At the GGA-PBEsol level, SiSn in P6₃mc, hexagonal shows a Debye temperature from elastic wave velocities of 320.1 K.

At the SOGGA level, WRu₂Co in Pmm2, orthorhombic shows a density of electronic states g(E) within roughly 0.2 eV on either side of the Fermi level of 0.813 states/eV per atom.

At the EAM (force field) level, MoCoPd₂ in P4/mmm, tetragonal shows a stiffness matrix element C44 of 72.18 GPa, an isotropic Poisson ratio (VRH) of 0.401, a longitudinal wave velocity of the polycrystalline aggregate of 4.548 km/s, an isotropic aggregate VS of 1.851 km/s and a Debye temperature from elastic wave velocities of 255.8 K.

According to PBEsol+DMFT, CaCo₂Sn₇ in I4/mmm, tetragonal has a largest screened d-shell local moment in the paramagnetic phase of 0.126 μ_B, a maximum equal-time d-shell moment of 1.363 μ_B and a ratio of the quasiparticle effective mass to the band mass of 1.167.